Simulation summary

## Mg4SnGeO8 in F-43m
RPA@r²SCAN results
energy of mixing from Mg2GeO4 and Mg2SnO4 in the Fd-3m structure: 8.387 meV/atom